First-principles data

We ran r²SCAN ΔSCF on r²SCAN+rVV10 geometries on an O atom (in C5H5O3Ru; bonded to 2 O) of the adsorbed product of the step O-Ru(C5H5)* + O3 → O-Ru(C5H5O3)* (earlier: RuCp2 binds at O-H and loses Cp as CpH) on (101)-oriented α-cristobalite SiO2 with a single-silanol surface concentration of 4.9 × 10¹⁴ cm⁻² (adsorption density 0.61 nm⁻²) (remark: not checked against measurements; the product may have lower forms; less sure, as electrons probably drifted into a level that the hole pulls down) and found that its O 1s XPS binding-energy shift relative to O bonded to 2 O in O3 gas is -7.07 eV and its O 1s final-state (relaxation) shift relative to O bonded to 2 O in gas-phase O3 is -2.31 eV. When the N-Hf pair (N_O–Hf_Al) in theta-Al2O3 (C2/m, No. 12) (charge -1, spin 1/2, on the Al site with 6 O at a mean 1.93 Å and the O site with 4 Al at a mean 1.93 Å, about Cs symmetry, nucleus: Hf with 1 N at 2.02 Å and 5 O at 2.04 to 2.29 Å, part of the defect and with the most spin) is calculated with DD-PBE0 on HSE06 geometries (remark: hardly checked against measurements for such a metal; the orbital term is left out, and may be large; the isotropic part lacks core polarization), the A_iso(¹⁷⁷Hf) is 204 MHz and the dipolar ¹⁷⁷Hf hyperfine coupling constant T (A∥ = a_iso + 2T) is 9.65 MHz. We ran ωB97M-V/SMD//B3LYP-D4 on the aqueous cleavage of the Si-O bond of SiF3-OSi(OH)3 (a cluster model of SiO2) by F⁻ (6 further explicit waters, etchant at 1 mol/L, associative path) (remark: this method missed its lab check) and found that its activation free energy at 25 °C (largest rise from the reactants or any earlier minimum) is 26.8 kJ/mol and its log10 of the reaction rate per bond in 1/s from the Eyring equation at 25 °C with 1 M etchant is 8.1. We ran DLPNO-CCSD(T)/CBS//B3LYP-D4 plus ωB97M-V/SMD solvation on the aqueous cleavage of the Ge-Si bond of GeH2F-SiH3 (a cluster model of SiGe) by HF (3 further explicit waters, etchant at 1 mol/L, direct path with no adduct) (remark: this method missed its lab check) and found that its relative Gibbs energy of the pre-reactive complex (25 °C, separated reactants as zero) is 26.6 kJ/mol, its Gibbs free energy of the transition state (Ge–F formation, Ge–Si cleavage, 3 H transfers) relative to the separated reactants at 25 °C is 174.3 kJ/mol and its product-complex free energy at 25 °C, referenced to the free reactants is 5.6 kJ/mol. When Zn2SnO4 (P4122) with Ta on 6.25% of the Zn sites (1.5×10²¹ cm⁻³) (periodic array of neutral dopants, site beside 6 O, at the undoped r2SCAN lattice, site symmetry 1, no spin-orbit coupling) is calculated with LAK on r²SCAN geometries (remark: not checked against measurements; its carriers are neither clearly free nor bound), the ΔE_VBM (doped minus undoped, host cores aligned) is -0.096 eV, the fraction of spectral weight preserved at the valence band edge is 83 %, the VBM weight on Ta is 0.2 % and the VB edge exchange splitting (minority spin minus majority spin) is 0.007 eV. We ran PBEsol ΔSCF on HSE06 geometries on an N atom (bonded to 3 Ga at 1.84 to 1.85 Å; 2.2 Å from the defect's centre; 3.5 Å into the GaN from the interface at the N face (000-1) of GaN) at a Ga vacancy (charge -3; 4.2 Å into the GaN from the interface at the N face (000-1) of GaN) in a stack of Al2O3/GaN(0001) interface (remark: atoms' shifts narrowly missed their lab check; one small model of the interface; the glass has partly ordered) and found that its shift in the nitrogen 1s core-electron binding energy from its mean inside the pristine GaN is -2.36 eV, its N 1s ΔBE (initial-state part, ref. mean BE inside GaN without the defect) is -2.44 eV and its final-state contribution to the N 1s binding-energy shift relative to the mean line inside defect-free GaN is 0.08 eV. We ran G0W0@ωB97X-D3(BJ)//ωB97X-D3(BJ) on gaseous Zr(OEt)3 (name: triethoxozirconium) (remark: not checked against measurements) and found that its vertical ionization energy from occupied level 13 (counted from the HOMO, degenerate levels as one) is 20.2 eV, its vertical ionization energy from occupied level 14 (counted from the HOMO, degenerate levels as one) is 23.7 eV, its vertical ionization energy from occupied level 15 (counted from the HOMO, degenerate levels as one) is 29.6 eV, its vertical ionization energy from occupied level 16 (counted from the HOMO, degenerate levels as one) is 35.5 eV and its vertical ionization energy from occupied level 17 (counted from the HOMO, degenerate levels as one) is 36.6 eV. We ran r2SCAN meta-GGA on an In atom (bonded to 6 O; to 5 O without the defect; 2.75 Å from the defect) at interstitial H (charge -1; as a hydroxyl; nearest metals Ga at 2.5 Å, Ga at 2.6 Å, Ga at 2.6 Å, In at 2.8 Å and In at 2.8 Å) in amorphous InGaZnO_x (In/Ga/Zn molar ratio 3/2/1) (remark: not checked against measurements; a learned potential made the glass; it may ionize in a larger cell; metals trap two of the electrons, and in HSE06 such forms are almost never as stable as charge +1; includes a lasting rearrangement of the glass; without the cell's charged background, about 0.2 eV higher per unit of positive charge; with the core hole its sign may differ) and found that its In 1s XPS binding energy shift (initial-state approximation) referenced to the mean of all In sites in the defect-free film is 0.38 eV and its In 1s BE shift (initial state only, same atom, defective minus pristine) is 0.37 eV. When an interstitial Pd atom in hexagonal CdSe is calculated with DD-RSH-CAM (remark: a lower state may be missing; spin-orbit coupling matters here, and is left out; less sure for a partly filled d or f shell; a charge may not be stable; this method missed its lab check), the double donor level (2+/+) above Ev is 0.28 eV and the double donor level (2+/+) below Ec is 1.82 eV. We ran r²SCAN ΔSCF on r²SCAN+rVV10 geometries on a C atom (in C2H5; bonded to 3 H and C) of the adsorbed product of the step ZnEt2 → ZnEt* + Et* on adsorbate-free Cu (110) facet (adsorption density 0.93 nm⁻²) (remark: its lab check passed, but had no case like this; the product may have lower forms) and found that its C 1s binding energy (referenced to the Fermi level, calibrated to one measured line) is 284.18 eV. We ran HSE06 (partly with r²SCAN force constants) + T-matrix on a P dopant on a Si site in β-Si3N4 (net charge -3, off-centre P in the optimised geometry, akin to an interstitial with an adjacent vacancy) (remark: not checked against measurements; the defect's scattering is probably a little low; a charged defect's resonance can depend on the cell's size; this method makes the pure crystal's conductivity far too high) and found that its ν_res, lowest resonant scattering frequency of phonons, sharp or broad, from phase shifts is 4.7 THz. When the [VO(C6H5O2)2(H2O)2]⁺ cation in water (distorted octahedral, singlet, ligand bound by 2 phenolic O and 1 phenolic OH, protonated at coordinated phenolic O and phenolic O; ligand, in any protonation state: catecholate) is calculated with ωB97M-V/SMD//B3LYP-D4 with no outer waters, the lowest Wiberg bond order from V to the ligand's phenolic O is 0.87, the highest Wiberg bond order from V to the ligand's phenolic O is 0.90, the Wiberg bond order from V to the ligand's phenolic OH is 0.13, the V–oxo Wiberg bond index is 2.14, the lowest V–OH2 Wiberg bond index is 0.31 and the highest Wiberg bond index (WBI) between V and a coordinated water molecule is 0.35.